Computed values

compound & symmetry & method & average volume per atom [Å³/atom] \\
\hline
Y3AlB & Pm-3m & PBEsol & 24 \\
GaAs5 & Pna21 & r2SCAN+rVV10 & 23 \\